First-principles data

Formula & Case & Functional & Remark & Result \\
\hline
Amm2 BaTiO3(100) on Fm-3m MgS(100) & - & r2SCAN+rVV10 & - & work of separation 0.796 J/m²; shortest distance across 2.09 Å; interface dipole -0.263 eV \\
Hf$_2$SnC MAX phase & partner: MgO(001) & r2SCAN meta-GGA & - & work of adhesion to MgO(001) by r2SCAN 0.89 J/m² \\
SnS$_2$/WS$_2$ bilayer & - & r2SCAN+rVV10 with HSE06 band edges & - & electron barrier from the lower sheet into the upper -1.11 eV \\
GaN–Al$_{0.3125}$Ga$_{0.6875}$N heterointerface on Al$_{0.5}$Ga$_{0.5}$N(10−10) & - & HSE06 with spin–orbit coupling & this method failed a lab check: barrier for holes & hole barrier from the first layer into the second 0.281 eV \\
V(110) [Im-3m] on top of Y$_2$O$_3$(110) [Ia-3] & - & r2SCAN+rVV10 with HSE06 band edges & this method failed a lab check: a barrier's change between two metals on one substrate & electron barrier 0.999 eV; hole barrier 4.68 eV \\
Bi$_4$Te$_3$(10-11) [R-3m] deposited on CaS(100) [Fm-3m] & - & r2SCAN+rVV10 & - & work of separation 0.335 J/m²; shortest distance across 3.10 Å; interface dipole 1.07 eV \\
Rh(111)/single-layer PbI$_2$ junction & - & r2SCAN+rVV10 & - & unrelaxed work of separation 0.686 J/m²; spacing 2.76 Å; work function of the contact 5.30 eV; change of vacuum level on adding the sheet -1.01 eV \\
R-3m RbHoS2(0001) on P63/mmc MoTe2(0001) & - & r2SCAN+rVV10 & - & work of separation 0.217 J/m²; shortest distance across 3.71 Å; interface dipole -2.16 eV \\
BiI$_3$/GaGeTe bilayer & - & HSE06 with r2SCAN's spin-orbit shift & - & computed lower sheet's gap 1.58 eV; computed upper sheet's gap 2.16 eV \\
In$_{0.4375}$Ga$_{0.5625}$As$_{0.25}$P$_{0.75}$–In$_{0.375}$Al$_{0.5625}$Ga$_{0.0625}$As heterointerface on In$_{0.25}$Al$_{0.75}$As(001) & - & HSE06 with spin–orbit coupling & - & electron barrier from the first layer into the second 0.207 eV; hole barrier from the first layer into the second -0.0198 eV; computed first layer's gap 1.44 eV; computed second layer's gap 1.63 eV \\
Pnma YF3(010) on Pn-3m SiC2N4(100) & - & r2SCAN+rVV10 with HSE06 band edges & - & valence offset (film less substrate) -3.90 eV; conduction offset (film less substrate) 0.848 eV \\
Al(100) [Fm-3m] on top of MgS(100) [Fm-3m] & - & r2SCAN+rVV10 with HSE06 band edges & this method failed a lab check: a barrier's change between two metals on one substrate & electron barrier 1.72 eV; hole barrier 2.11 eV \\
Y$_3$Ge$_4$(001) [Cmcm] deposited on BaTiO$_3$(010) [Amm2] & - & r2SCAN+rVV10 & this method failed a lab check: work of separation & work of separation 1.71 J/m² \\
MoTe$_2$(001) [P2$_1$/m] deposited on HfZrO$_4$(110) [P-1] [baddeleyite (110)] & - & r2SCAN+rVV10 & this method failed a lab check: work of separation & work of separation 0.423 J/m² \\
ScOBr/Bi$_2$Se$_3$ bilayer & - & r2SCAN+rVV10 & - & binding energy 10.5 meV/Å²; spacing 3.45 Å; interface dipole -0.0693 eV \\
Im-3m Fe(111) on R-3m MgAl2Se4(0001) & - & r2SCAN+rVV10 & this method failed a lab check: work of separation & work of separation 0.667 J/m² \\